Computed values

formula, symmetry, theory, effective mass of electrons [m_0]
YSc₃InN₅, R3m, DFT (PBEsol), 0.34